DFT results

α-quartz SiO2(0001) with initially 9.7 Q2 silanols (OH groups) per nm², after 4.2 HF per nm² have adsorbed, 1.44 nm² cell; HSE06//r2SCAN+rVV10 (remark: a rebuilt layer, which a real surface needn't reach); highest occupied level of the slab (relative to vacuum): -8.70 eV; lowest unoccupied level of the slab (relative to vacuum): -1.23 eV
Si(110), with one H on each top Si atom, etch step H(g) → H (on the site's own Si), with the surface's Si-Si (the named bond) parted (the first reaction of H• near the Si-Si back bond of (*Si)(*SiH)SiH2; once the site has reacted with 1 H2), 1.25 nm² cell; r2SCAN+rVV10 (remark: its k-points omit Γ, so the gap may be too wide); highest occupied level of the slab (before the step, relative to vacuum): -5.32 eV; lowest unoccupied level of the slab (before the step, relative to vacuum): -3.25 eV
amorphous Si3N4 with F and NH surface densities of 4.3 and 4.3 nm⁻², respectively, etch step (*N)3SiF + F2(g) → (*N)2SiF2 + *NF (F2 breaking the Si-N back bond), at the Si that starts bonded to F at 1.58, N at 1.73, N at 1.77 and N at 1.80 Å, whose 1.80 Å bond breaks, 1.16 nm² cell; r2SCAN+rVV10 (remark: one patch of a glass that a learned potential made; one site of one small amorphous model; the surface is metastable, as it has a lower form); highest occupied level of the slab (before the step, relative to vacuum): -6.24 eV; lowest unoccupied level of the slab (before the step, relative to vacuum): -2.20 eV